DFT results

At the r²SCAN level, an O atom (bonded to 1 In, 1 Ga and 1 Zn; to 2 In, 1 Ga and 1 Zn without the defect; 2.88 Å from the defect) at an O vacancy holding one H (charge -1; as H on metal; the missing O was bonded to 2 In, 1 Ga and 1 Zn; nearest metals Zn at 1.6 Å, In at 2.0 Å, In at 2.7 Å, Ga at 3.3 Å and Zn at 3.4 Å) in low-density amorphous InGaZnO4 (5.53 g/cm³) (remark: not checked against measurements; a learned potential made the glass; metals trap two of the electrons, and in HSE06 such forms are almost never as stable as charge +1; includes a lasting rearrangement of the glass; without the cell's charged background, about 0.2 eV higher per unit of positive charge; with the core hole its sign may differ) shows an initial-state O 1s binding-energy shift (relative to its element's mean in the defect-free film) of -0.38 eV and an initial-state O 1s binding-energy shift (relative to the same atom without the defect) of -0.36 eV.